TiPd2O6 (P-31m, trigonal) was studied in r²SCAN (remark: doubtful), where its hole mass (harmonic mean over directions) equals 1.923 m_e.
Lu8O8H7F (R3m, rhombohedral) (at 10 GPa) was studied in r²SCAN, where its hole mass (harmonic mean over directions) equals 1.243 m_e.
Within rev-vdW-DF2, LiTaI6 (C2/m) is found to have a hole mass (harmonic mean over directions) of 0.590 m_e.
NaAlSiTe4 (I-4, tetragonal) was studied in rSCAN, where its hole mass (harmonic mean over directions) equals 0.658 m_e.
Within r²SCAN, KYHfTiO6 (F-43m, cubic) (at 2 GPa) (remark: doubtful) is found to have a hole mass (harmonic mean over directions) of 1.221 m_e.
Within GGA-PBEsol, KPH (P1, triclinic) (-3% uniaxial strain along [100]) is found to have a hole mass (harmonic mean over directions) of 1.294 m_e, an energy relative to the unstrained cell of 1.384 meV/atom and a uniaxial stress, positive in tension of -0.213 GPa.
Sr2TeSeV4O16 (C2/m) (at 3 GPa) was studied in r²SCAN, where its hole mass (harmonic mean over directions) equals 1.942 m_e.
Within LDA, rhombohedral potassium metaniobate (R3m, rhombohedral) (-4.5% biaxial strain in the (11-20) plane) (remark: doubtful) is found to have a hole mass (harmonic mean over directions) of 1.359 m_e.
Within r²SCAN, CaInI3 (R3m, rhombohedral) (remark: doubtful) is found to have a hole mass (harmonic mean over directions) of 1.174 m_e.
Sr2Y2O5 (P4/mmm, tetragonal) was studied in GGA-PBEsol (remark: doubtful), where its hole mass (harmonic mean over directions) equals 1.238 m_e.
Within rMGGAC, BaPtTeS6 (P312, trigonal) is found to have a hole mass (harmonic mean over directions) of 1.670 m_e.
Within GGA-PBEsol, Pb2CdS2Se (Imm2, orthorhombic) is found to have a hole mass (harmonic mean over directions) of 0.211 m_e.
C12H18P2O5 (P1, triclinic) (at 1.5 GPa) was studied in rVV10, where its hole mass (harmonic mean over directions) equals 1.004 m_e.
Zn3Se2Te (I-4m2, tetragonal) (+2% uniaxial strain along [100]) was studied in r²SCAN, where its hole mass (harmonic mean over directions) equals 0.268 m_e, its median energy of the optical transitions equals 5.444 eV, its energy relative to the unstrained cell equals 2.231 meV/atom and its uniaxial stress, positive in tension equals 1.419 GPa.
Within r²SCAN, ZnHfO3 (R3c) is found to have a hole mass (harmonic mean over directions) of 2.817 m_e.
A sheet of BiSbS3 was studied in r²SCAN+rVV10, where its hole mass (harmonic mean over directions) equals 0.741 m_e.